DFT results

Zn2MgO3 in P3m1
functional: DFT (r2SCAN)
hole effective mass mh* harmonically averaged over directions: 0.946 m₀

GeBi2S2Te2 in Cm
functional: DFT (r2SCAN)
hole effective mass mh* harmonically averaged over directions: 0.202 m₀

GeHf2N4 in Pm
functional: DFT (LDA)
remark: doubtful
hole effective mass mh* harmonically averaged over directions: 2.111 m₀

Ba2ZrTiO6 in Pmm2, +1.5% uniaxial strain along [001]
functional: DFT (r2SCAN)
remark: doubtful
hole effective mass mh* harmonically averaged over directions: 1.366 m₀

monoclinic hafnium dioxide in P21/c, sheared by +5.4% between the [001] and [010] axes
functional: DFT-PBE
remark: doubtful
hole effective mass mh* harmonically averaged over directions: 2.598 m₀

ZnCdMg2Se4 in R-3m
functional: RPBE
remark: doubtful
hole effective mass mh* harmonically averaged over directions: 0.677 m₀

ZnMg2O3 in P-3m1, +3% [0001] uniaxial strain
functional: revPBE+D3(BJ)
hole effective mass mh* harmonically averaged over directions: 1.072 m₀
energy difference ΔE with respect to the unstrained lattice: 7.560 meV atom⁻¹
applied uniaxial stress (σ > 0 for tension): 8.842 GPa

YInScN3 in P-3m1, +1.5% (0001) biaxial strain, out-of-plane dimension fixed
functional: DFT-PBE
hole effective mass mh* harmonically averaged over directions: 0.566 m₀
energy difference ΔE with respect to the unstrained lattice: 7.313 meV atom⁻¹
mean biaxial stress (tension positive): 5.997 GPa

ZrPCl in P-4m2, pressurized to 2 GPa
functional: DFT-PBEsol
hole effective mass mh* harmonically averaged over directions: 0.826 m₀

lanthanum yttriate in P3m1, (10-10) in-plane biaxial strain of +3%
functional: mBJ
remark: doubtful
hole effective mass mh* harmonically averaged over directions: 1.583 m₀

Pb2Sn2SSe3 in Pm
functional: rev-vdW-DF2
hole effective mass mh* harmonically averaged over directions: 0.350 m₀

Zn4MgO5 in I-4m2
functional: LAK
hole effective mass mh* harmonically averaged over directions: 0.844 m₀